First-principles data

Formula  Symmetry  System  Method  Result  experimental value
Ba2OS  R-3m  -  the Bethe-Salpeter equation (on r2SCAN's bands)  BSE binding energy of the lowest singlet exciton 0.315 eV; E(first bright exciton) − E(S_1) 4 meV; total oscillator strength of the lowest bright exciton 0.71 per nm³; singlet–triplet exchange splitting of the lowest exciton 35.6 meV  -
Rb3GeO3  C2/m  -  the Bethe-Salpeter equation (on r2SCAN's bands)  BSE binding energy of the lowest singlet exciton 0.887 eV; E(first bright exciton) − E(S_1) 238 meV; energy of the first non-dark singlet exciton relative to the lowest singlet 238 meV; total oscillator strength of the lowest bright exciton 0.90 per nm³; lowest bright exciton oscillator strength for optimally polarised light 2.7 per nm³; singlet–triplet exchange splitting of the lowest exciton 56.6 meV  -
MgOsZnH6  F-43m  -  the Bethe-Salpeter equation (on r2SCAN's bands)  BSE binding energy of the lowest singlet exciton 0.387 eV; singlet–triplet exchange splitting of the lowest exciton 123.9 meV  -
P4O6S4  R3c  gap: G0W0  the Bethe-Salpeter equation (on r2SCAN's bands)  BSE binding energy of the lowest singlet exciton 1.725 eV; energy of the first non-dark singlet exciton relative to the lowest singlet 8 meV; singlet–triplet exchange splitting of the lowest exciton 589.0 meV  -
NH3F  R-3m  -  the Bethe-Salpeter equation (on r2SCAN's bands)  BSE binding energy of the lowest singlet exciton 1.858 eV; E(first bright exciton) − E(S_1) 12 meV; total oscillator strength of the lowest bright exciton 2.46 per nm³; singlet–triplet exchange splitting of the lowest exciton 226.8 meV  -
CuCsO  Cmcm  -  the Bethe-Salpeter equation (on r2SCAN's bands)  BSE binding energy of the lowest singlet exciton 0.608 eV; E(first bright exciton) − E(S_1) 17 meV; total oscillator strength of the lowest bright exciton 1.46 per nm³; lowest bright exciton oscillator strength for optimally polarised light 4.4 per nm³; singlet–triplet exchange splitting of the lowest exciton 98.8 meV  -
AuBa2BO3  P-3m1  -  the Bethe-Salpeter equation (on r2SCAN's bands)  BSE binding energy of the lowest singlet exciton 0.854 eV; E(first bright exciton) − E(S_1) 228 meV; energy of the first non-dark singlet exciton relative to the lowest singlet 228 meV; total oscillator strength of the lowest bright exciton 2.02 per nm³; lowest bright exciton oscillator strength for optimally polarised light 3.0 per nm³; singlet–triplet exchange splitting of the lowest exciton 360.2 meV  -
TaSnAlSrO6  R3m  -  the Bethe-Salpeter equation (on r2SCAN's bands)  BSE binding energy of the lowest singlet exciton 0.332 eV; E(first bright exciton) − E(S_1) 0.000 meV; total oscillator strength of the lowest bright exciton 0.55 per nm³; lowest bright exciton oscillator strength for optimally polarised light 0.8 per nm³  -
BaSnBO3F  Pm  -  the Bethe-Salpeter equation (on r2SCAN's bands)  BSE binding energy of the lowest singlet exciton 0.703 eV; E(first bright exciton) − E(S_1) 0.000 meV; energy of the first non-dark singlet exciton relative to the lowest singlet 0.000 meV; total oscillator strength of the lowest bright exciton 1.25 per nm³; lowest bright exciton oscillator strength for optimally polarised light 3.7 per nm³; singlet–triplet exchange splitting of the lowest exciton 482.8 meV  -
TaMgLi3O5  Cm  -  the Bethe-Salpeter equation (on r2SCAN's bands)  BSE binding energy of the lowest singlet exciton 1.307 eV; E(first bright exciton) − E(S_1) 0.000 meV; energy of the first non-dark singlet exciton relative to the lowest singlet 0.000 meV; total oscillator strength of the lowest bright exciton 0.18 per nm³; lowest bright exciton oscillator strength for optimally polarised light 0.5 per nm³; singlet–triplet exchange splitting of the lowest exciton 151.6 meV  -
RbLiGeO3  P21  gap: G0W0  the Bethe-Salpeter equation (on r2SCAN's bands)  BSE binding energy of the lowest singlet exciton 1.051 eV; E(first bright exciton) − E(S_1) 0.000 meV; energy of the first non-dark singlet exciton relative to the lowest singlet 0.000 meV; total oscillator strength of the lowest bright exciton 0.26 per nm³; lowest bright exciton oscillator strength for optimally polarised light 0.8 per nm³; singlet–triplet exchange splitting of the lowest exciton 266.8 meV  -
Na2RbH2F  I-4m2  -  the Bethe-Salpeter equation (on r2SCAN's bands)  BSE binding energy of the lowest singlet exciton 1.165 eV; E(first bright exciton) − E(S_1) 0.000 meV; singlet–triplet exchange splitting of the lowest exciton 641.7 meV  -
PdMgK2F6  C2/m  -  the Bethe-Salpeter equation (on r2SCAN's bands)  BSE binding energy of the lowest singlet exciton 4.638 eV; energy of the first non-dark singlet exciton relative to the lowest singlet 3603 meV; singlet–triplet exchange splitting of the lowest exciton 598.3 meV  -
double perovskite ScNaCs2Cl6  -  -  the Bethe-Salpeter equation (on r2SCAN's bands)  BSE binding energy of the lowest singlet exciton 1.919 eV; E(first bright exciton) − E(S_1) 404 meV; total oscillator strength of the lowest bright exciton 1.33 per nm³; singlet–triplet exchange splitting of the lowest exciton 130.7 meV  -
matlockite-type CaIF  -  -  the Bethe-Salpeter equation (on r2SCAN's bands)  BSE binding energy of the lowest singlet exciton 0.660 eV; E(first bright exciton) − E(S_1) 103 meV; total oscillator strength of the lowest bright exciton 7.61 per nm³; singlet–triplet exchange splitting of the lowest exciton 136.7 meV  -
cubic K2SiF6  Fm-3m  -  the Bethe-Salpeter equation (on r2SCAN's bands)  BSE binding energy of the lowest singlet exciton 2.052 eV; E(first bright exciton) − E(S_1) 720 meV; total oscillator strength of the lowest bright exciton 11.78 per nm³; singlet–triplet exchange splitting of the lowest exciton 310.3 meV  -
ordered Cs0.4Rb0.2Na0.4H  I4/mmm  -  the Bethe-Salpeter equation (on r2SCAN's bands)  BSE binding energy of the lowest singlet exciton 0.941 eV; E(first bright exciton) − E(S_1) 0.000 meV; energy of the first non-dark singlet exciton relative to the lowest singlet 0.000 meV; total oscillator strength of the lowest bright exciton 1.48 per nm³; lowest bright exciton oscillator strength for optimally polarised light 2.2 per nm³; singlet–triplet exchange splitting of the lowest exciton 369.8 meV  -
Ti2BaNa2N4  I41/acd  gap: HSE06  the Bethe-Salpeter equation (on r2SCAN's bands)  BSE binding energy of the lowest singlet exciton 0.560 eV; energy of the first non-dark singlet exciton relative to the lowest singlet 144 meV; singlet–triplet exchange splitting of the lowest exciton 41.1 meV  -
sphene (TiCaSiO5)  C2/c  -  the Bethe-Salpeter equation (on r2SCAN's bands)  BSE binding energy of the lowest singlet exciton 1.160 eV; E(first bright exciton) − E(S_1) 0.000 meV; energy of the first non-dark singlet exciton relative to the lowest singlet 0.000 meV; total oscillator strength of the lowest bright exciton 1.84 per nm³; lowest bright exciton oscillator strength for optimally polarised light 5.5 per nm³; singlet–triplet exchange splitting of the lowest exciton 173.8 meV  -
BaNaRbH4  I4mm  -  the Bethe-Salpeter equation (on r2SCAN's bands)  BSE binding energy of the lowest singlet exciton 0.719 eV; singlet–triplet exchange splitting of the lowest exciton 354.0 meV  -
Sn2OF2  C2/m  gap: HSE06  the Bethe-Salpeter equation (on r2SCAN's bands)  BSE binding energy of the lowest singlet exciton 0.431 eV; E(first bright exciton) − E(S_1) 31 meV; energy of the first non-dark singlet exciton relative to the lowest singlet 31 meV; total oscillator strength of the lowest bright exciton 2.43 per nm³; lowest bright exciton oscillator strength for optimally polarised light 7.3 per nm³; singlet–triplet exchange splitting of the lowest exciton 579.8 meV  -
B2As4O9  P63  gap: G0W0  the Bethe-Salpeter equation (on r2SCAN's bands)  BSE binding energy of the lowest singlet exciton 1.070 eV; E(first bright exciton) − E(S_1) 182 meV; energy of the first non-dark singlet exciton relative to the lowest singlet 182 meV; total oscillator strength of the lowest bright exciton 3.14 per nm³; lowest bright exciton oscillator strength for optimally polarised light 4.7 per nm³; singlet–triplet exchange splitting of the lowest exciton 558.9 meV  -
rock salt BaO  -  -  the Bethe-Salpeter equation (on r2SCAN's bands)  BSE binding energy of the lowest singlet exciton 0.347 eV; E(first bright exciton) − E(S_1) 227 meV; energy of the first non-dark singlet exciton relative to the lowest singlet 227 meV; singlet–triplet exchange splitting of the lowest exciton 18.2 meV  exciton binding energy = 56 meV
CsB(OH)4·2H2O  Cc  gap: G0W0  the Bethe-Salpeter equation (on r2SCAN's bands)  BSE binding energy of the lowest singlet exciton 1.131 eV; E(first bright exciton) − E(S_1) 529 meV; energy of the first non-dark singlet exciton relative to the lowest singlet 0.000 meV; total oscillator strength of the lowest bright exciton 0.74 per nm³; lowest bright exciton oscillator strength for optimally polarised light 2.2 per nm³; singlet–triplet exchange splitting of the lowest exciton 143.7 meV  -
Li6NBr3  R-3  -  the Bethe-Salpeter equation (on r2SCAN's bands)  BSE binding energy of the lowest singlet exciton 0.467 eV; E(first bright exciton) − E(S_1) 0.000 meV; total oscillator strength of the lowest bright exciton 0.45 per nm³; lowest bright exciton oscillator strength for optimally polarised light 1.4 per nm³  -
HBO2  Cc  gap: G0W0  the Bethe-Salpeter equation (on r2SCAN's bands)  BSE binding energy of the lowest singlet exciton 1.008 eV; E(first bright exciton) − E(S_1) 0.000 meV; total oscillator strength of the lowest bright exciton 1.38 per nm³; singlet–triplet exchange splitting of the lowest exciton 180.5 meV  -
TaRb3S4  Pnma  -  the Bethe-Salpeter equation (on r2SCAN's bands)  BSE binding energy of the lowest singlet exciton 1.400 eV; E(first bright exciton) − E(S_1) 280 meV; energy of the first non-dark singlet exciton relative to the lowest singlet 280 meV; total oscillator strength of the lowest bright exciton 0.34 per nm³; lowest bright exciton oscillator strength for optimally polarised light 1.0 per nm³; singlet–triplet exchange splitting of the lowest exciton 252.4 meV  -
CsTaP2O8  C2/m  gap: G0W0  the Bethe-Salpeter equation (on r2SCAN's bands)  BSE binding energy of the lowest singlet exciton 1.455 eV; E(first bright exciton) − E(S_1) 336 meV; energy of the first non-dark singlet exciton relative to the lowest singlet 295 meV; total oscillator strength of the lowest bright exciton 0.30 per nm³; lowest bright exciton oscillator strength for optimally polarised light 0.9 per nm³; singlet–triplet exchange splitting of the lowest exciton 201.8 meV  -
CaSiN2  Pca21  gap: G0W0  the Bethe-Salpeter equation (on r2SCAN's bands)  BSE binding energy of the lowest singlet exciton 0.506 eV; E(first bright exciton) − E(S_1) 0.000 meV; energy of the first non-dark singlet exciton relative to the lowest singlet 0.000 meV; total oscillator strength of the lowest bright exciton 0.81 per nm³; lowest bright exciton oscillator strength for optimally polarised light 2.4 per nm³; singlet–triplet exchange splitting of the lowest exciton 103.2 meV  -
CsB3O5  P212121  gap: G0W0  the Bethe-Salpeter equation (on r2SCAN's bands)  BSE binding energy of the lowest singlet exciton 1.038 eV; energy of the first non-dark singlet exciton relative to the lowest singlet 0.000 meV  -
inverse perovskite BaLiH3  -  -  the Bethe-Salpeter equation (on r2SCAN's bands)  BSE binding energy of the lowest singlet exciton 0.193 eV; E(first bright exciton) − E(S_1) 0.000 meV; energy of the first non-dark singlet exciton relative to the lowest singlet 0.000 meV; total oscillator strength of the lowest bright exciton 1.24 per nm³; lowest bright exciton oscillator strength for optimally polarised light 1.2 per nm³; singlet–triplet exchange splitting of the lowest exciton 27.5 meV  -
Cs2S2O6  P63mc  gap: G0W0  the Bethe-Salpeter equation (on r2SCAN's bands)  BSE binding energy of the lowest singlet exciton 2.181 eV; E(first bright exciton) − E(S_1) 705 meV; energy of the first non-dark singlet exciton relative to the lowest singlet 705 meV; total oscillator strength of the lowest bright exciton 3.30 per nm³; lowest bright exciton oscillator strength for optimally polarised light 9.9 per nm³; singlet–triplet exchange splitting of the lowest exciton 984.3 meV  -